Simulation summary

aluminum nitride (AlN), Ti-C pair (TiAl–CN), charge +1, spin 1/2, about C3v symmetry, nucleus: Al with 4 N at 1.89 to 1.90 Å, 4.32 Å from the atom with the most spin, mean of 6 alike
functional: r2SCAN on HSE06 geometries
remark: the sign means little, as η is near 1
aluminum-27 nuclear quadrupole coupling eQV_zz/h: 1.21 MHz